First-principles data

r2SCAN meta-GGA run on Sr2Ga3Sn in P3m1, (10-12) surface finished: specific surface energy = 0.7 J m-2
DFT (PBEsol) run on CaFe2O4-type strontium yttrium oxide, temperature: 300 finished: phonon thermal conductivity κph in the best heat-conducting direction at 300 K (Boltzmann transport, PBEsol functional) = 6.32 W m⁻¹ K⁻¹, directionally averaged isotopically pure lattice thermal conductivity κ_lat at 300 K from the Boltzmann transport equation with the PBEsol functional = 3.90 W m⁻¹ K⁻¹, proportion of heat-carrying phonon scattering caused by 4-phonon interactions at 300 K (Peierls-Boltzmann equation, DFT-PBEsol) = 12.0 %, MFP above which phonons contribute half of κL at 300 K from the Boltzmann transport equation with PBEsol = 17.1 nm, lattice thermal conductivity along the a axis at 300 K from the Boltzmann transport equation with the PBEsol functional = 2.75 W m⁻¹ K⁻¹, lattice thermal conductivity along the b axis at 300 K from the Boltzmann transport equation with PBEsol = 6.32 W m⁻¹ K⁻¹; vs expt.: thermal conductivity = 7.6 W/(m K) (polycrystal, 300 K, 98.8% dense, laser flash)
r2SCAN meta-GGA run on CdSn2As2 (cadmium tin arsenide) in R-3m finished: bulk modulus B = 54 GPa
r2SCAN meta-GGA run on RbSbTeO6 in Imma, (101) facet finished: valence band maximum below the vacuum level = 5.1 eV
HSE06 hybrid DFT run on MgGe2O5 in Cmcm finished: total magnetic moment per atom = 0.0 μ_B/atom
r2SCAN meta-GGA run on CdZnGe2As4 in I-4 finished: formation enthalpy = -0.2 eV atom⁻¹
derived from Eliashberg theory (on r2SCAN's linear response, with PBEsol's spin-orbit correction) run on Sc3SbTe2 in R-3m, spin-orbit: if heavy finished: Jd (clean limit) = 0.00 MA/cm²
r2SCAN meta-GGA run on BaIn2Te4 (barium indium telluride) in Cccm, (010) facet finished: specific surface energy = 0.3 J m-2
HSE06 hybrid DFT run on Y4Te7 in P-42m finished: computed band gap = 0.0 eV
r2SCAN meta-GGA run on Ta3O8 (tantalum oxide) in Pmma, (101) facet finished: specific surface energy = 0.8 J m-2
phonons alone in PBEsol, at 300 K run on Li-Ba-Rh compound LiBa2Rh in R3m finished: electron λ_mfp(300 K) = 9.1 nm
r2SCAN meta-GGA run on Sc6Ni16Si7 in Fm-3m, (311) surface finished: specific surface energy = 2.3 J m-2
r2SCAN meta-GGA run on potassium metaarsenate in P2_12_12_1 finished: theoretical density = 3.06 g cm⁻³, E_hull (compound itself excluded from the hull) = 10 meV per atom, E_coh = 4.11 eV atom⁻¹
HSE06 hybrid DFT run on CuGaGeS4 in I-4 finished: formation enthalpy = -0.6 eV atom⁻¹
r2SCAN+U run on CoCrO4 in Cmcm finished: frequency of the highest optical mode at q = 0 neglecting LO–TO splitting = 983 cm⁻¹
HSE06 hybrid DFT run on NbICl3 in Immm finished: computed band gap = 2.0 eV